Simulation summary

r²SCAN gives the Ga-In pair (Ga on Ag's site and In on Ag's site) in Ag (Fm-3m) (108-site supercell, 5.04 Å apart, on lattice sites 5.03 Å apart, sharing 2 host neighbours) (remark: this method missed its lab check on indium's pairs in Cu and Ag) a binding energy (positive for attraction) of 0.006 eV. PBEsol on rescaled r²SCAN geometries gives interstitial O paired with Zn substituting for Cu in copper (Fm3̄m) (108-atom host supercell) (remark: not checked against measurements) an E_b of the most stable configuration found (E_b > 0 for attraction) of 0.061 eV. r²SCAN+rVV10 predicts that one Pd atom on free-standing monolayer h-BN with a six-atom hole (one ring) whose 6 rim atoms each carry one H (remark: this method missed its lab check) has a binding strength at the deepest site, measured from the isolated atom (positive if bound) of 1.64 eV, an energy of the transition state for crossing the sheet, with the free atom as zero of -1.62 eV, a ΔE at the most stable site vs. bulk Pd of 2.80 eV, an E_f of the penetration transition state (μ_Pd = bulk Pd) of 2.82 eV, a most favorable site energy, adatom on the perfect sheet as reference of -0.34 eV and an energy change from an adatom on the pristine sheet to the transition state for crossing the sheet of -0.33 eV. HSE06+rVV10 on r²SCAN+rVV10 geometries predicts that a lone W atom on a free-standing graphene membrane with a 21.8° tilt grain boundary consisting of pentagons and heptagons (remark: the same calculation in r2SCAN+rVV10 missed its lab check) has a binding strength at the deepest site, measured from the isolated atom (positive if bound) of 1.19 eV, an energy of the transition state for crossing the sheet, with the free atom as zero of 2.19 eV, a most favorable site energy, adatom on the perfect sheet as reference of -0.63 eV and an energy change from an adatom on the pristine sheet to the transition state for crossing the sheet of 2.74 eV. r²SCAN+rVV10 predicts that a lone In atom on free-standing graphene with a single C vacancy, strained by +6% biaxially (remark: this method missed its lab check) has a binding strength at the deepest site, measured from the isolated atom (positive if bound) of 3.72 eV, an energy of the transition state for crossing the sheet, with the free atom as zero of -3.34 eV, a ΔE at the most stable site vs. bulk In of -1.08 eV and an E_f of the penetration transition state (μ_In = bulk In) of -0.70 eV. RPBE on r²SCAN+rVV10 geometries gives isolated Pt atom on substrate-free 1T-HfS₂ single layer with a cross-layer S vacancy pair on nearest-neighbour top and bottom sites (remark: the same calculation in r2SCAN+rVV10 missed its lab check) a binding strength at the deepest site, measured from the isolated atom (positive if bound) of 6.29 eV, an energy of the transition state for crossing the sheet, with the free atom as zero of -4.69 eV, a most favorable site energy, adatom on the perfect sheet as reference of -2.71 eV and an energy change from an adatom on the pristine sheet to the transition state for crossing the sheet of -1.11 eV. RPBE on rescaled r²SCAN geometries gives a pair of substitutional aluminum atoms on the Ru sublattice of ruthenium metal (P6₃/mmc) (96-site supercell, pair separation 4.36 Å, lattice-site separation 4.27 Å, 3 common host neighbors) (remark: the same calculation in r2SCAN missed its lab check on indium's pairs in Cu and Ag; the interaction reaches far, so further shells and periodic images may matter) a binding energy (positive for attraction) of -0.328 eV. r²SCAN+rVV10 gives single Y atom on freestanding pristine monolayer 1H-MoTe₂ (remark: this method missed its lab check) a binding strength at the deepest site, measured from the isolated atom (positive if bound) of 3.28 eV, an energy of the transition state for crossing the sheet, with the free atom as zero of -1.15 eV, a ΔE at the most stable site vs. bulk Y of 1.05 eV and an E_f of the penetration transition state (μ_Y = bulk Y) of 3.19 eV. r²SCAN+rVV10 gives one Fe atom on free-standing graphene with a four-atom hole (one C and its three neighbours) (remark: this method missed its lab check) a binding strength at the deepest site, measured from the isolated atom (positive if bound) of 4.03 eV, a ΔE at the most stable site vs. bulk Fe of 0.86 eV and a most favorable site energy, adatom on the perfect sheet as reference of -3.37 eV. RPBE on r²SCAN+rVV10 geometries gives one In atom on free-standing monolayer h-BN with a divacancy (remark: the same calculation in r2SCAN+rVV10 missed its lab check) a binding strength at the deepest site, measured from the isolated atom (positive if bound) of 3.96 eV, an energy of the transition state for crossing the sheet, with the free atom as zero of -3.30 eV, a most favorable site energy, adatom on the perfect sheet as reference of -4.06 eV and an energy change from an adatom on the pristine sheet to the transition state for crossing the sheet of -3.40 eV.